* a-Ga-Zn-O (cation ratio Ga:Zn = 1:2), Zn atom (with a share of the trapped electrons; neighbours O at 1.95, 2.00 and 2.07 Å; nearest metal Ga at 2.41 Å; 4.01 Å from the defect) at interstitial H (charge -1; as a hydroxyl; nearest metals Zn at 2.2 Å, Zn at 2.4 Å, Zn at 2.4 Å, Zn at 2.5 Å and Zn at 2.6 Å): r²SCAN (remark: a learned potential made the glass; metals trap two of the electrons, and in HSE06 such forms are almost never as stable as charge +1; includes a lasting rearrangement of the glass) gain of s electrons in the atom's sphere (relative to the same atom without the defect) 0.11